Calculations on the reaction BH3* + I* → BH2* + HI* on Mo(321) precovered with 6.3 I per nm² (supercell area of 1.11 nm²) with rev-vdW-DF2 (remark: the barrier may be too high, as the path starts above the reactants' lowest state; the layer rearranges into a higher form than its reference, and a lower one may exist) yield a B-H distance in the transition state (breaking bond) of 1.63 Å, a H-I distance in the transition state (forming bond) of 1.87 Å, a magnitude of the transition state's imaginary frequency (rigid slab) of 779 cm-1, a net Bader charge on the adsorbate in the transition state of -0.99 e and a zero-point correction to the forward barrier of -0.16 eV.